First-principles data

Crystal & Space group & System & Theory & Remark & Result \\
\hline
MoSi$_{2}$ & I4/mmm & C11b-type, [111] tensile loading, transverse and shear stresses relaxed & r²SCAN & past the first instability in r2SCAN & strain energy at 18.8% tensile strain 431.2 meV per atom; strain energy at 20% tensile strain 468.6 meV per atom \\
an interstitial N2 molecule in amorphous In-Ga oxide (In:Ga = 1:5) & - & charge 0, as an N2 molecule, with N bonded to no metal, and N bonded to no metal & r²SCAN & a learned potential made the glass & N–N bond length 1.095 Å; highest harmonic vibrational frequency of the defect atoms (host fixed) 2372 cm^-1; Bader charge averaged over those N atoms -0.05 e \\
isolated Ag atom on suspended pristine single-layer h-BN & - & - & HSE06+rVV10 on r2SCAN+rVV10 geometries & not checked against measurements & activation energy for penetration of the sheet from the site where it lands 9.32 eV \\
gas-phase reaction [Zr(OH)4]2 → 2 Zr(OH)4 & - & - & CCSD(T)//PBE0-D3(BJ) & not checked against measurements & ΔH_298K of dissociation 147.1 kJ/mol \\
B3 AlP & - & tantalum substituting for aluminum, growth conditions chosen to minimise the dopant's formation energy, chemical potentials of -1.85 eV (Ta) and -1.29 eV (Al) referenced to the elements & r2SCAN with HSE06 band edges & not checked against measurements & E$_{form}$ at the VBM (q = +2) 0.95 eV; E$_{form}$ at the VBM (q = +1) 1.75 eV; E$_{form}$ at the VBM (q = 0) 3.13 eV; E$_{form}$ at the VBM (q = -1) 5.72 eV; defect formation energy at mid-gap 2.89 eV \\
HexSH adsorbed on amorphous Si2N2O with 1.7 NH2, 3.4 OH and 3.4 NH per nm² & - & coverage 0.85 per nm², intact & r2SCAN+rVV10 & not checked against measurements; one small patch, and a learned potential made the glass; the surface is metastable, as it has a lower form & adsorption energy, negative when adsorption is favourable -0.81 eV \\
gas-phase reaction InH3(CO) → InH3 + CO & - & - & a collision-limit estimate on PBE0-D3(BJ) & not checked against measurements; at the collision or kT/h limit & upper limit of log10 k∞ (k∞ in s⁻¹) at 300 °C 13.1 \\
θ-CuAl$_{2}$(001) slab with one F atom substituted at the Cu site 1.0 Å below its Al-terminated surface & - & F moves off-site on relaxation & r2SCAN+rVV10 on rescaled rev-vdW-DF2 geometries & the same calculation in rev-vdW-DF2 missed its lab check on pure metals & energy to replace one copper atom with fluorine, referred to gaseous HF less half a molecule of H$_{2}$ and to solid copper -0.69 eV; segregation energy E$_{seg}$ with respect to the same type of site at a depth of 3.5 Å (negative if this site is favoured) -1.57 eV \\
gas-phase ion-pair formation e⁻ + SiH(NsBu2) → Si(NsBu2)⁺ + H⁻ + e⁻ & - & - & ωB97M-V//ωB97X-D3(BJ) & not checked against measurements & 0 K thermochemical limit for the reaction 8.12 eV \\
2H-WS$_{2}$ & - & nitrogen–vacancy defect pair (N$_\text{S}$–V$_\text{S}$), 2H polytype, at the measured lattice, charge -1, atom: N with 3 W at 1.99 to 2.05 Å, part of the defect & HSE06 ΔSCF on r2SCAN geometries & such values missed their lab check & N 1s core-level binding energy shift relative to substitutional N on the S site in charge state -1 0.14 eV \\
the gas-phase dissociation RhF3⁺ → RhF2⁺ + F & - & - & ωB97M-V//ωB97X-D3(BJ) & not checked against measurements; a ground state's spin is unsure & 0 K dissociation energy 1.54 eV \\
gaseous Ir(SiH3) & - & name: (silyl)iridium & CCSD(T)//ωB97X-D3(BJ) & not checked against measurements & IP_vert 8.66 eV; adiabatic IE with rearrangement upon ionization 7.07 eV; vertical electron affinity 1.91 eV; adiabatic EA 2.06 eV; vertical electron detachment energy of the anion 2.15 eV \\
amorphous SiO$_{2}$ with a surface OH density of 4.1 nm⁻² & - & Zr atom (in a molecule with no bond to the surface; bonded to 4 N) of intact adsorbed Zr(NEtMe)4, coverage = 0.69/nm2 & PBEsol ΔSCF on r2SCAN+rVV10 geometries & its lab check passed, but had no case like this; one small patch, and a learned potential made the glass; the surface is metastable, as it has a lower form; its calibration, in a metal, may not carry over; at best metastable, as a reacted form is lower; less sure for a transition metal in a compound & Zr 3d5/2 core ionization energy (relative to the vacuum level of the surface with no adsorbate, calibrated using one experimental peak) 185.69 eV \\
amorphous In-Ga-Zn oxide (In:Ga:Zn = 3:1:1) & - & Ga atom (bonded to 4 O at 1.78 to 1.96 Å), defect-free, quenched sample 3 & r²SCAN & such values missed their lab check; a learned potential made the glass & ⁷¹Ga QCC (C_Q) 24.1 MHz; EFG asymmetry parameter η 0.44 \\
free pair of neutral aluminum and gallium atoms & - & lowest electronic state found, classical scattering, repulsive part of the potential, vs. center-of-mass energy & scalar-relativistic r2SCAN & not checked against measurements & transport cross section at 100 eV 3.02 Å²; transport cross section at 300 eV 1.78 Å²; transport cross section at 1000 eV 0.883 Å²; transport cross section at 3000 eV 0.407 Å² \\
the reaction SiBr3Cl* → SiBr2Cl* + Br* on Si-terminated tetragonal WSi2(112) & - & - & harmonic transition-state theory on rev-vdW-DF2 & this method missed its lab check on barriers & base-10 logarithm of the forward reaction rate constant in s⁻¹ at 200 °C 9.0; base-10 logarithm of the forward reaction rate constant in s⁻¹ at 300 °C 9.6; base-10 logarithm of the forward reaction rate constant in s⁻¹ at 400 °C 10.1; log10 of the reverse rate constant in s⁻¹ at 300 °C, per site at unit coverages -5.1; log10 γ at 300 °C, γ = reaction probability per gas-surface collision -3.2 \\